DFT results

compound  space group  case  functional  remark  a_iso(⁷Li) [MHz]  anisotropic ⁷Li hyperfine constant b (A∥ = a + 2b) [MHz]  ⁷Li quadrupole coupling constant (QCC) [MHz]  local spin population from Voronoi analysis [electrons]
wurtzite GaN  P63mc  Li on Ga's site next to interstitial H, charge +1, spin 1, about Cs symmetry, nucleus: Li with 4 N at 1.91 to 2.25 Å, 1 H at 2.01 Å and 3 Ga at 2.55 to 2.59 Å, part of the defect, 2.05 Å from the atom with the most spin  PBEsol on HSE06 geometries  -  -3.60  1.20  0.19  0.039
wurtzite AlN  P63mc  Li on Al's site next to Li on Al's site, charge -1, spin 1/2, about C1 symmetry, nucleus: Li with 3 N at 1.93 to 1.96 Å, part of the defect, 3.1 Å from the atom with the most spin  DD-PBE0 on HSE06 geometries  the ground state is unsure  -0.53  0.74  -0.46  0.004
ZnGaInO₄  P2/m, #10  Li-W pair (Li_Zn–W_In), Ga and Zn ordered in rows, charge 0, spin 1, on the In site with 6 O at a mean 2.19 Å, about C1 symmetry, nucleus: Li with 4 O at 1.96 to 2.05 Å, part of the defect, 3.51 Å from the atom with the most spin  DD-PBE0 on HSE06 geometries  sensitive to the k-mesh  0.33  0.68  -0.07  0.001
α-quartz SiO2  P3221  Mg on Si's site next to interstitial Li, charge 0, spin 1/2, about C1 symmetry, nucleus: Li with 4 O at 1.87 to 2.07 Å and 1 Mg at 2.60 Å, part of the defect, 4.0 Å from the atom with the most spin  PBEsol on HSE06 geometries  -  -0.41  0.35  -0.18  0.000
MgO  Fm-3m  Li on Mg's site next to N on O's site, charge +3, spin 1/2, about Cs symmetry, nucleus: Li with 3 O at 1.84 to 1.85 Å, 1 N at 1.86 Å and 3 Mg at 2.45 Å, part of the defect, 1.86 Å from the atom with the most spin  PBEsol on HSE06 geometries  -  24.5  4.69  -0.32  0.032
beta-Ga2O3  C2/m  F on O's site next to Li on Ga's site, charge 0, spin 1/2, on the Ga site with 4 O at a mean 1.84 Å and the O site with 3 Ga at a mean 1.91 Å, about C1 symmetry, nucleus: Li with 3 O at 1.82 to 1.95 Å and 1 F at 1.93 Å, part of the defect, 1.95 Å from the atom with the most spin  DD-PBE0 on HSE06 geometries  -  -2.97  2.91  0.18  -0.003
wurtzite ZnO  P63mc  Cu on Zn's site next to Li on Zn's site, charge 0, spin 1, about Cs symmetry, nucleus: Li with 4 O at 1.93 to 2.17 Å, part of the defect, 3.19 Å from the atom with the most spin  PBEsol on HSE06 geometries  -  -0.16  0.71  -0.12  0.004